Computed values

[DFT-PBEsol] ordered InP₀.₅Sb₀.₅ [C222] (remark: without LO-TO splitting): top zone-centre optical mode = 215 cm^-1
[rigid-ion Morse (force field)] MgZn5O6 [P3m1], -0.8% biaxial strain in the (10-10) plane: total energy per atom referenced to zero strain = 0.688 meV atom⁻¹, half-trace of the in-plane stress tensor (compression negative) = -1.165 GPa